Simulation summary

- reaction Al(acac)* → Al* + acac* on Al/Co-terminated CoAl(110), acac: acetylacetonate: rev-vdW-DF2 Al-O distance in the transition state (breaking bond) 2.48 Å, magnitude of the transition state's imaginary frequency (rigid slab) 103 cm-1, net Bader charge on the adsorbate in the transition state -0.22 e, zero-point correction to the forward barrier -0.07 eV